DFT results

At the DFT-r2SCAN level, Br substituting for Se (next to 2 Hf and 1 Te) in a sheet of HfTeSe4 (1 in 24) shows an a of 3.901 Å, a length of lattice vector b of 6.848 Å, an out-of-plane distance between the outermost atoms of 3.186 Å, a doped-site bond distance d_avg, averaged over the 3 nearest neighbours of 2.935 Å and a ΔA_atom/A_atom of 1.652 %. According to DFT-r2SCAN, a Nb dopant on a Sn site in SnLa₂CaO₆ (space group R3̄) (1 out of 4) has an a of 5.973 Å, a c-axis length of 14.05 Å, a doped-site bond distance d_avg, averaged over the 6 nearest neighbours of 2.052 Å and a ΔV_atom/V_atom of -0.469 %. According to DFT-r2SCAN, a Mn dopant on a vanadium site in Sn₂VTa₅ (space group P4̄m2) (1 out of 4) has an a of 5.264 Å, a c-axis length of 5.217 Å, a doped-site bond distance d_avg, averaged over the 14 nearest neighbours of 3.071 Å and a ΔV_atom/V_atom of 0.225 %. At the DFT-r2SCAN level, Ga substituting for Nb in AlB2-type NbB2 (space group P6/mmm) (4.17% Ga) shows an a of 3.092 Å, a c-axis length of 3.345 Å, a doped-site bond distance d_avg, averaged over the 12 nearest neighbours of 2.439 Å and a ΔV_atom/V_atom of 0.024 %. According to DFT-r2SCAN, a Si dopant on a Pd site (site 1 of 2) in TiAl3-type Pd₃Ta (1 out of 27) has an a of 3.893 Å, a c-axis length of 7.999 Å, a doped-site bond distance d_avg, averaged over the 12 nearest neighbours of 2.780 Å and a ΔV_atom/V_atom of -0.187 %. According to DFT-r2SCAN, LuPdSi (space group Fdd2) has an a of 5.680 Å, a length of lattice vector b of 5.681 Å, a c-axis length of 14.30 Å, a mass density of 8.908 g cm⁻³, a nearest-neighbor distance averaged over all atoms of 2.587 Å and an average distance from Pd to its 3 nearest neighbors of 2.352 Å. According to DFT-r2SCAN, VZrF₆ (space group I4/mmm) has an a of 5.759 Å and a c-axis length of 8.142 Å. According to DFT-r2SCAN, GaNi₂Pt (space group I4̄m2) has an a of 3.752 Å, a c-axis length of 7.079 Å, a mass density of 12.74 g cm⁻³, a nearest-neighbor distance averaged over all atoms of 2.579 Å and a shortest interatomic distance of 2.579 Å. At the DFT-r2SCAN level, IrSr₅Ba₄ (space group I4/mmm) shows an a of 13.33 Å and a c-axis length of 6.111 Å. According to DFT-r2SCAN, NbMo3As6 (space group Cm) has an a of 13.32 Å, a length of lattice vector b of 3.332 Å and a c-axis length of 9.664 Å. At the r2SCAN+D3(BJ) level, a Lu dopant on a Ti site in 1T-titanium diselenide (doped with 25% lutetium) shows an a of 3.647 Å, a c-axis length of 5.961 Å, a doped-site bond distance d_avg, averaged over the 6 nearest neighbours of 2.706 Å and a ΔV_atom/V_atom of 5.046 %. According to DFT-r2SCAN, a Lu dopant on a Sr site in antiperovskite SnSr₃O (1 out of 24) has an a of 5.126 Å, a doped-site bond distance d_avg, averaged over the 2 nearest neighbours of 2.250 Å and a ΔV_atom/V_atom of -1.243 %. According to DFT-r2SCAN, a vanadium dopant on a Mn site in RhMn₄Ta (space group F4̄3m) (1 out of 16) has an a of 6.654 Å, a doped-site bond distance d_avg, averaged over the 6 nearest neighbours of 2.372 Å and a ΔV_atom/V_atom of 0.891 %. According to DFT-r2SCAN, PtMo₂C (space group P3̄m1) has an a of 2.912 Å, a c-axis length of 7.053 Å, a mass density of 12.79 g cm⁻³, a nearest-neighbor distance averaged over all atoms of 2.285 Å and a shortest interatomic distance of 2.111 Å. At the DFT-r2SCAN level, a Pb dopant on an In site in AlInAg₂Pd₂Zr₂ (space group P4̄m2) (1 out of 4) shows an a of 4.617 Å, a c-axis length of 6.738 Å, a doped-site bond distance d_avg, averaged over the 14 nearest neighbours of 3.109 Å and a ΔV_atom/V_atom of 0.618 %. According to DFT-r2SCAN, P substituting for S in Cs2TaSI5 (space group I4mm) (1 in 4) has an a of 8.112 Å, a c-axis length of 11.73 Å, a mean distance between the dopant and the closest atom of 2.249 Å and a ΔV_atom/V_atom of -0.100 %. According to DFT-r2SCAN, Ta substituting for Nb in monoclinic AlNbO4 (space group C2/m) (1 in 6) has an a of 12.13 Å, a length of lattice vector b of 3.767 Å, a c-axis length of 6.478 Å, a doped-site bond distance d_avg, averaged over the 6 nearest neighbours of 2.013 Å and a ΔV_atom/V_atom of 0.046 %. At the DFT-r2SCAN level, TiGaCr₃Se₈ (space group R3m) shows an a of 7.410 Å and a c-axis length of 17.91 Å. According to DFT-PBEsol, a slab cut parallel to the (110) plane of RuV (~8 Å thick) has an a of 2.971 Å, a length of lattice vector b of 4.201 Å, a nearest-neighbor distance averaged over all atoms of 2.505 Å and an out-of-plane distance between the outermost atoms of 6.425 Å. At the DFT-r2SCAN level, an In dopant on a Pb site (site 1 of 3) in SnPb₅Te₆ (space group P3̄m1) (1 out of 15) shows an a of 4.590 Å, a c-axis length of 22.50 Å, a doped-site bond distance d_avg, averaged over the 6 nearest neighbours of 3.209 Å and a ΔV_atom/V_atom of -0.784 %. At the DFT-PBEsol level, SnYF₇ (space group P2₁) shows an a of 5.945 Å, a length of lattice vector b of 5.737 Å and a c-axis length of 8.149 Å. At the DFT-r2SCAN level, As substituting for Sb in Ni2SnSb (space group Pmmn) (1 in 8) shows an a of 3.945 Å, a length of lattice vector b of 5.061 Å, a c-axis length of 6.735 Å, a doped-site bond distance d_avg, averaged over the 6 nearest neighbours of 2.455 Å and a ΔV_atom/V_atom of -1.113 %. At the DFT-HSE06 level, BeSr₃N₂O (space group P4/mmm) shows an a of 3.764 Å, a c-axis length of 8.453 Å, a mass density of 4.380 g cm⁻³, a nearest-neighbor distance averaged over all atoms of 2.089 Å and a shortest interatomic distance of 1.538 Å. At the DFT-r2SCAN level, AuYO (space group P4/nmm) shows an a of 3.848 Å and a c-axis length of 7.198 Å.